Simulation summary

Ba2GaAl7 [P-4m2, #115] by DFT (r2SCAN) => ΔEf -0.30 eV per atom
NiGa2TeO6 [C2/c] by r²SCAN+U => ΔEf -1.66 eV per atom
FeRuAlSi [F-43m] by DFT (r2SCAN) => ΔEf -0.46 eV per atom
RhPtSn4 [P4/mmm, #123] by DFT (r2SCAN) => ΔEf -0.43 eV per atom
Li2CoCrO4 [P2/m, #10] by r²SCAN+U => ΔEf -2.04 eV per atom
CaAg4Al4 [I4/m] by DFT (r2SCAN) => ΔEf -0.13 eV per atom
Ag2FeGeS4 [I-42m, #121] by DFT (r2SCAN) => ΔEf -0.36 eV per atom
BaZn2SnGe [I4mm, #107] by DFT (r2SCAN) => ΔEf -0.43 eV per atom